Calculated properties

r2SCAN+rVV10 gives AcI$_{2}$F (R3m, #160) a hole mass (in the ab plane) of 1.7 m_e and a hole mass (along c) of 1.9 m_e.

r²SCAN predicts that AlZn$_{2}$Pt$_{4}$Y (R-3m, #166) has a plasma frequency of 5.32 eV, a rms Fermi velocity of 6.84 ×10⁵ m/s, a resistivity times mean free path of 13.1 ×10⁻¹⁶ Ω m², a lowest plasma frequency of 4.59 eV, a highest plasma frequency of 5.65 eV and a resistivity times mean free path along best axis of 11.6 ×10⁻¹⁶ Ω m².

r2SCAN+rVV10 predicts that BiSr$_{4}$As$_{2}$ (I-42d, #122) has a colour CIELAB (L*) of 58, a colour CIELAB (a*) of -4, a colour CIELAB (b*) of -15 and a colour CIELAB (C*) of 16.

HSE gives SnPuCuS$_{3}$ (P2$_{1}$/m, #11) a calculated band gap of 1.68 eV.